Calculated properties

[r2SCAN+rVV10] bare β-Si3N4 (0001) surface, C atom (bonded to H, 2 C and Ru; one of 7 alike) of intact adsorbed RuCp2, θ = 0.67 nm⁻² (remark: the surface is metastable, as it has a lower form; partly dissociated, with a bond stretched by over 18%): d(C–H) = 1.08 Å, internuclear distance of the carbon-carbon bond = 1.43 Å, d(C–Ru) = 2.14 Å, vertical position with respect to the top non-H surface atom prior to adsorption = 2.5 Å